Computed values

MACE-MPA-0 (machine-learned potential) gives Co4Ni3Pd [P2/m, no. 10] a formation energy of 0.05 eV per atom.